Calculated properties

Q: What does r²SCAN+rVV10 give for a surface Ge atom (bonded to 3 Ge, and to Hf of the adsorbate; 0.3 Å below the adsorbate-free surface's top heavy atom) beside the adsorbed product of the step HfCl4 → HfCl3* + Cl* on pristine p(2×2)-reconstructed Ge(100) with buckled dimers (adsorption density 0.78 nm⁻²) (remark: the product may have lower forms)?
A: The minimum Ge–Ge bond length is 2.46 Å, the length of the longest germanium–germanium bond is 2.56 Å and the Ge(surface)-Hf(adsorbate) bond distance is 2.63 Å.